{"formula": "orthorhombic CdPb2S3", "sg": "Immm, no. 71", "xc": "PET-OMat-S (machine-learned potential)", "minimum optical phonon frequency ω_min at the Γ point (imaginary modes negative) [cm-1]": -51.09}
{"formula": "SiC", "sg": "P42/mnm", "case": "-3% uniaxial strain along [100]", "xc": "DFT-r2SCAN", "minimum optical phonon frequency ω_min at the Γ point (imaginary modes negative) [cm-1]": 151.4, "average lattice thermal conductivity at room temperature [W/(m·K)]": 441.0, "basal-plane (⊥ c) lattice thermal conductivity at room temperature [W/(m·K)]": 378.0, "lattice thermal conductivity parallel to c (300 K) [W/(m·K)]": 567.0, "average lattice thermal conductivity of the isotopically pure crystal at room temperature [W/(m·K)]": 483.8, "measured": "unstrained SiC (4H, P63mc): thermal conductivity = 4.9 W/(cm K) (300 K), thermal conductivity = 345 W/(m K) (single crystal, along c, 300 K, semi-insulating); unstrained SiC (6H, P63mc): thermal conductivity = 4.9 W/(cm K) (in the basal plane, 298 K)"}
{"formula": "rhombohedral ordered ZnSe0.5Te0.5", "sg": "R-3m, no. 166", "xc": "DFT-r2SCAN", "minimum optical phonon frequency ω_min at the Γ point (imaginary modes negative) [cm-1]": -25.01}
{"formula": "cubic TiFeIrIn", "sg": "F-43m, no. 216", "xc": "DFT-HSE06", "minimum optical phonon frequency ω_min at the Γ point (imaginary modes negative) [cm-1]": 195.6}
{"formula": "Sr2MgSb2", "sg": "Cmc21", "xc": "DFT-PBEsol", "minimum optical phonon frequency ω_min at the Γ point (imaginary modes negative) [cm-1]": 58.72}
{"formula": "cubic V3RuN", "sg": "Pm-3m, no. 221", "xc": "DFT-r2SCAN", "minimum optical phonon frequency ω_min at the Γ point (imaginary modes negative) [cm-1]": 108.1}
{"formula": "SrPd2In", "sg": "P63/mmc", "xc": "PET-OMat-S (machine-learned potential)", "minimum optical phonon frequency ω_min at the Γ point (imaginary modes negative) [cm-1]": 38.25}
{"formula": "trigonal RbScMnCl6", "sg": "P312, no. 149", "xc": "DFT-HSE06", "minimum optical phonon frequency ω_min at the Γ point (imaginary modes negative) [cm-1]": 54.79}